Computed values

tetragonal Ir<sub>4</sub>Nb<sub>3</sub>Zn [P4/mmm, no. 123] was studied in GGA-PBEsol, where its mean density of states in a window of roughly ±0.2 eV centred on E<sub>F</sub> equals 0.787 states/eV per atom, its G<sub>H</sub> equals 105.1 GPa, its Young's modulus E in the Hill approximation equals 278.3 GPa, its elastic stiffness c11 equals 407.8 GPa, its elastic stiffness c12 equals 156.1 GPa and its elastic stiffness c13 equals 219.0 GPa.
tetragonal Al<sub>5</sub>Co<sub>4</sub>Ni [P4/mmm, no. 123] was studied in HISS, where its calculated energy gap equals 0.0 eV.
Within r2SCAN+D3(BJ), neutral interstitial N (N<sub>i</sub>) in trigonal Al<sub>5</sub>N<sub>6</sub>Sc [P3m1, no. 156] (48-atom simulation cell) is found to have a cell spin magnetic moment of 1 Bohr magnetons and a max. atomic spin moment m<sub>s</sub> of 0.290 Bohr magnetons.
A neutral N interstitial (N<sub>i</sub>) in rhombohedral Al<sub>2</sub>C<sub>3</sub>Nb<sub>2</sub>Ti<sub>3</sub> [R-3m, no. 166] (40-atom simulation cell) was studied in r2SCAN+D3(BJ), where its mean density of states in a window of roughly ±0.4 eV centred on E<sub>F</sub> equals 0.370 states/eV per atom.
Within TASK, monoclinic In<sub>2</sub>S<sub>3</sub> (indium sulfide) [Cc, no. 9] is found to have an E<sub>onset</sub> (α = 10 μm⁻¹) of 3.829 eV, a R at 589 nm of 15.52 %, an index of refraction at 589 nm of 2.300, an extinction coefficient at 589 nm of 0.000, an index of refraction at 193 nm of 2.365 and an extinction coefficient at 193 nm of 1.317. In the lab, In2S3 (γ, P-3m1) shows a refractive index of 3.06 (300 K, As-doped).
Within r2SCAN+D4, Cd2Zn5S7 [R3m] is found to have a calculated widest DOS gap near the Fermi level E<sub>F</sub> of 1.989 eV and a calculated occupied-unoccupied gap of 1.989 eV.
Within GGA-PBEsol, the (11-20) surface of LuSF [R-3m] (7.8 Å film) is found to have a calculated direct gap E<sub>g</sub>,dir of 2.667 eV.
Within PBEsol+D3(BJ), an orthorhombic AuCsTe(001) slab [Pmma, no. 51] (21.8 Å thick film) is found to have an ionization potential of 3.0 eV.